Ag2WS4 (I-42m) by LDA (remark: without LO-TO splitting) -> top optical phonon 450 cm⁻¹
Ba₂Sr₃Pd (Immm) by r²SCAN -> longest distance from Ba to its first shell of neighbours 4.808 Å